Simulation summary

Task: estimate the r2SCAN result for Pt₆MnY (No. 123).
Answer: Mn-site μ_spin magnitude (incl. SOC) 4.14 Bohr magnetons, Pt-site μ_spin magnitude (incl. SOC) 0.11 Bohr magnetons and spin contribution to the total magnetic moment with SOC 4.74 μB per formula unit

Task: estimate the r2SCAN result for NpNiCeS₄ (No. 11).
Answer: Ce-site μ_spin magnitude (incl. SOC) 0.84 Bohr magnetons, Ni-site μ_spin magnitude (incl. SOC) 0.27 Bohr magnetons and Np-site μ_spin magnitude (incl. SOC) 3.30 Bohr magnetons